compound & system & method & remark & result \\
\hline
the reaction SiH2CH3* → CH3* + SiH2* on Si-terminated MnP-type RhSi(011) (axes b < a < c) & - & harmonic transition-state theory on optB88-vdW//rev-vdW-DF2 & the same calculation in rev-vdW-DF2 missed its lab check on barriers & log10 of the forward rate constant in s⁻¹ (200 °C) 4.3; log10 of the forward rate constant in s⁻¹ (300 °C) 5.8; log10 of the forward rate constant in s⁻¹ (400 °C) 6.8; log10 of the backward rate constant in s⁻¹ (300 °C, per site at unit coverages) 3.9 \\
reaction MoBr* → Mo* + Br* on Si-terminated tetragonal MoSi2(112) precovered with 7.3 Si per nm² & in-plane cell area 1.24 nm² & harmonic transition-state theory on RPBE//rev-vdW-DF2 & the search may have missed a lower arrangement of the layer; only an estimate, as no saddle converged & log10 of the forward rate constant in s⁻¹ (200 °C) 7.6; log10 of the forward rate constant in s⁻¹ (300 °C) 8.4; log10 of the forward rate constant in s⁻¹ (400 °C) 9.0 \\
fluorine loss from adsorbed SiH2F2 (SiH2F2* → SiH2F* + F*) on the Si/Ti-terminated C54-TiSi2(131) slab with bulk axes a < b < c & - & harmonic transition-state theory on rev-vdW-DF2 & this method missed its lab check on barriers & log10 of the forward rate constant in s⁻¹ (200 °C) 11.5; log10 of the forward rate constant in s⁻¹ (300 °C) 11.7; log10 of the forward rate constant in s⁻¹ (400 °C) 11.8; log10 of the backward rate constant in s⁻¹ (300 °C, per site at unit coverages) 3.0; log10 of the reaction probability per collision from the gas (300 °C) 0.0 \\
CH2CN* dissociation into CH2* and CN* on the Al/Co-terminated CoAl(110) surface & - & harmonic transition-state theory on RPBE//rev-vdW-DF2 & - & log10 of the forward rate constant in s⁻¹ (200 °C) 2.3; log10 of the forward rate constant in s⁻¹ (300 °C) 4.2; log10 of the forward rate constant in s⁻¹ (400 °C) 5.5; log10 of the backward rate constant in s⁻¹ (300 °C, per site at unit coverages) 3.4 \\
the reaction MoO2(CH3)Br* → MoO2Br* + CH3* on Mo(111) & - & harmonic transition-state theory on r2SCAN+rVV10//rev-vdW-DF2 & the same calculation in rev-vdW-DF2 missed its lab check on barriers & log10 of the forward rate constant in s⁻¹ (200 °C) 12.5; log10 of the forward rate constant in s⁻¹ (300 °C) 12.6; log10 of the forward rate constant in s⁻¹ (400 °C) 12.6; log10 of the backward rate constant in s⁻¹ (300 °C, per site at unit coverages) 9.1 \\
reaction CH3C(CH2)CHC(CH2)(CH3)O* → dmpd* + O* on Ru(10-15) & dmpd: 2,4-dimethylpentadienyl & harmonic transition-state theory on RPBE//rev-vdW-DF2 & - & log10 of the forward rate constant in s⁻¹ (200 °C) 5.8; log10 of the forward rate constant in s⁻¹ (300 °C) 7.1; log10 of the forward rate constant in s⁻¹ (400 °C) 8.1; log10 of the backward rate constant in s⁻¹ (300 °C, per site at unit coverages) -10.1 \\
the reaction CN* → C* + N* on Si-terminated CoSi2(111) precovered with 16.1 Si per nm² & 1.12 nm² cell & harmonic transition-state theory on rev-vdW-DF2 & this method missed its lab check on clean surfaces' barriers; the saddle has no imaginary mode on a rigid slab; the surface itself rearranges & log10 of the forward rate constant in s⁻¹ (200 °C) -7.2; log10 of the forward rate constant in s⁻¹ (300 °C) -4.0; log10 of the forward rate constant in s⁻¹ (400 °C) -1.8 \\
the reaction CH3CH2CH* → CH3CH2C* + H* on Ir(111) & - & harmonic transition-state theory on RPBE//rev-vdW-DF2 & the saddle is mainly another motion than the bond's breaking & log10 of the forward rate constant in s⁻¹ (200 °C) 12.8; log10 of the forward rate constant in s⁻¹ (300 °C) 12.7; log10 of the forward rate constant in s⁻¹ (400 °C) 12.7; log10 of the backward rate constant in s⁻¹ (300 °C, per site at unit coverages) 3.5 \\
reaction RhO(cod)* → Rh(cod)* + O* on Rh(211) & cod: 1,5-cyclooctadiene & harmonic transition-state theory on r2SCAN+rVV10//rev-vdW-DF2 & the same calculation in rev-vdW-DF2 missed its lab check on barriers; the slab's lower magnetic state isn't used & log10 of the forward rate constant in s⁻¹ (200 °C) 9.9; log10 of the forward rate constant in s⁻¹ (300 °C) 10.5; log10 of the forward rate constant in s⁻¹ (400 °C) 10.8; log10 of the backward rate constant in s⁻¹ (300 °C, per site at unit coverages) 6.3 \\
Ta(NH2)Cl4* isomerization to Ta(HCl)(NH)Cl3* on ε-TaN(10-11) (N termination) & - & harmonic transition-state theory on RPBE//rev-vdW-DF2 & a bond is so stretched that an adsorbate may be little more than its pieces; the barrier may be far too high, as the path may not begin at the reactant's lowest pose & log10 of the forward rate constant in s⁻¹ (200 °C) 0.6; log10 of the forward rate constant in s⁻¹ (300 °C) 2.9; log10 of the forward rate constant in s⁻¹ (400 °C) 4.5 \\
dissociation of adsorbed TiH(NH2)Cl into adsorbed TiH(NH2) and Cl on the N/Ti-terminated TiN(100) surface & - & harmonic transition-state theory on optB88-vdW//rev-vdW-DF2 & the same calculation in rev-vdW-DF2 missed its lab check on barriers & log10 of the forward rate constant in s⁻¹ (200 °C) -0.1; log10 of the forward rate constant in s⁻¹ (300 °C) 2.1; log10 of the forward rate constant in s⁻¹ (400 °C) 3.7; log10 of the backward rate constant in s⁻¹ (300 °C, per site at unit coverages) 10.8 \\
the reaction cyclo[C(CH3)(SiH2)CHCHCHCH]* → (MeCp)* + SiH2* on Sc/Si-terminated ScSi(010) (axes c < a < b) & - & harmonic transition-state theory on RPBE//rev-vdW-DF2 & the program warned about an electronic state & log10 of the forward rate constant in s⁻¹ (200 °C) 10.5; log10 of the forward rate constant in s⁻¹ (300 °C) 11.0; log10 of the forward rate constant in s⁻¹ (400 °C) 11.4; log10 of the backward rate constant in s⁻¹ (300 °C, per site at unit coverages) 0.2 \\
dissociation of adsorbed SiHF3 into adsorbed SiHF2 and F on the Co/Si-terminated CoSi(100) surface & - & harmonic transition-state theory on RPBE//rev-vdW-DF2 & - & log10 of the forward rate constant in s⁻¹ (200 °C) 4.3; log10 of the forward rate constant in s⁻¹ (300 °C) 5.7; log10 of the forward rate constant in s⁻¹ (400 °C) 6.7; log10 of the backward rate constant in s⁻¹ (300 °C, per site at unit coverages) 9.4; log10 of the reaction probability per collision from the gas (300 °C) -5.5 \\
CH2NH(ads) → CHNH(ads) + H(ads) on the Cu(111) surface & - & harmonic transition-state theory on optB88-vdW//rev-vdW-DF2 & the same calculation in rev-vdW-DF2 missed its lab check on barriers & log10 of the forward rate constant in s⁻¹ (200 °C) 0.6; log10 of the forward rate constant in s⁻¹ (300 °C) 2.6; log10 of the forward rate constant in s⁻¹ (400 °C) 4.0; log10 of the backward rate constant in s⁻¹ (300 °C, per site at unit coverages) 7.1; log10 of the reaction probability per collision from the gas (300 °C) -7.3 \\
reaction CH3CH(CH2)NCHCNC(CH2)CH2* → CH3CH(CH2)NCHCNCCH2* + CH2* on Ni-terminated δ-Ni2Si(100) (axes b < a < c) & - & harmonic transition-state theory on r2SCAN+rVV10//rev-vdW-DF2 & the same calculation in rev-vdW-DF2 missed its lab check on barriers & log10 of the forward rate constant in s⁻¹ (200 °C) 0.0; log10 of the forward rate constant in s⁻¹ (300 °C) 2.2; log10 of the forward rate constant in s⁻¹ (400 °C) 3.7; log10 of the backward rate constant in s⁻¹ (300 °C, per site at unit coverages) 9.5 \\
SiH3OH* → SiH2OH* + H* on the Si-terminated Mo3Si(110) surface & - & harmonic transition-state theory on RPBE//rev-vdW-DF2 & no saddle was found on the path & log10 of the forward rate constant in s⁻¹ (200 °C) 10.5; log10 of the forward rate constant in s⁻¹ (300 °C) 11.0; log10 of the forward rate constant in s⁻¹ (400 °C) 11.4; log10 of the backward rate constant in s⁻¹ (300 °C, per site at unit coverages) 13.1; log10 of the reaction probability per collision from the gas (300 °C) 0.0 \\
reaction NiCl* → Ni* + Cl* on Al/Ni-terminated NiAl(110) precovered with 7.5 AlCl per nm² & in-plane cell area 0.94 nm² & harmonic transition-state theory on rev-vdW-DF2 & this method missed its lab check on clean surfaces' barriers; the layer rearranges into a higher form than its reference, and a lower one may exist; the barrier may be far too high, as the top wasn't joined to the reactant; no saddle, as the path falls straight to the products & log10 of the forward rate constant in s⁻¹ (200 °C) 4.4; log10 of the forward rate constant in s⁻¹ (300 °C) 5.7; log10 of the forward rate constant in s⁻¹ (400 °C) 6.7 \\
dissociation of adsorbed CCCC into 2 adsorbed C2 on the Al-terminated Al3Ti(110) surface & - & harmonic transition-state theory on r2SCAN+rVV10//rev-vdW-DF2 & the same calculation in rev-vdW-DF2 missed its lab check on barriers & log10 of the forward rate constant in s⁻¹ (200 °C) 4.8; log10 of the forward rate constant in s⁻¹ (300 °C) 6.4; log10 of the forward rate constant in s⁻¹ (400 °C) 7.5; log10 of the backward rate constant in s⁻¹ (300 °C, per site at unit coverages) 6.7 \\
the reaction AlClI* → AlI* + Cl* on Al-terminated θ-CuAl2(001) & - & harmonic transition-state theory on r2SCAN+rVV10//rev-vdW-DF2 & the same calculation in rev-vdW-DF2 missed its lab check on barriers & log10 of the forward rate constant in s⁻¹ (200 °C) 7.5; log10 of the forward rate constant in s⁻¹ (300 °C) 8.4; log10 of the forward rate constant in s⁻¹ (400 °C) 9.0; log10 of the backward rate constant in s⁻¹ (300 °C, per site at unit coverages) 10.2 \\
bond scission in Mo(HF)NF2* to give MoNF2* and HF* on a β-Mo2N(001) slab terminated by Mo and N atoms & - & harmonic transition-state theory on rev-vdW-DF2 & this method missed its lab check on barriers & log10 of the forward rate constant in s⁻¹ (200 °C) 9.2; log10 of the forward rate constant in s⁻¹ (300 °C) 9.9; log10 of the forward rate constant in s⁻¹ (400 °C) 10.4 \\
AlH3Br(ads) → AlH3(ads) + Br(ads) on Al-terminated γ-TiAl(110) & - & harmonic transition-state theory on RPBE//rev-vdW-DF2 & a bond is so stretched that an adsorbate may be little more than its pieces & log10 of the forward rate constant in s⁻¹ (200 °C) 6.0; log10 of the forward rate constant in s⁻¹ (300 °C) 7.2; log10 of the forward rate constant in s⁻¹ (400 °C) 8.1 \\
reaction dmap* + O* → CH3N(CH2)CH2CH(CH3)O* + OH* on Ni(111) & dmap: 1-dimethylamino-2-propoxide & harmonic transition-state theory on rev-vdW-DF2 & this method missed its lab check on barriers & log10 of the forward rate constant in s⁻¹ (200 °C, per site at unit coverages) -0.9; log10 of the forward rate constant in s⁻¹ (300 °C, per site at unit coverages) 1.6; log10 of the forward rate constant in s⁻¹ (400 °C, per site at unit coverages) 3.3; log10 of the backward rate constant in s⁻¹ (300 °C, per site at unit coverages) 3.2 \\
Si* + WOF4* → SiF* + WOF3* on Si-terminated tetragonal WSi2(112) & - & harmonic transition-state theory on optB88-vdW//rev-vdW-DF2 & the same calculation in rev-vdW-DF2 missed its lab check on barriers & log10 of the forward rate constant in s⁻¹ (200 °C, per site at unit coverages) 8.8; log10 of the forward rate constant in s⁻¹ (300 °C, per site at unit coverages) 9.5; log10 of the forward rate constant in s⁻¹ (400 °C, per site at unit coverages) 9.9 \\
the reaction Al(CH3CH(CH2)CH3)2I* → Al(CH3CH(CH2)CH3)I* + CH3CH(CH2)CH3* on Al/Sc-terminated Al3Sc(111) & - & harmonic transition-state theory on RPBE//rev-vdW-DF2 & an adsorbate has partly split & log10 of the forward rate constant in s⁻¹ (200 °C) 4.1; log10 of the forward rate constant in s⁻¹ (300 °C) 5.6; log10 of the forward rate constant in s⁻¹ (400 °C) 6.6 \\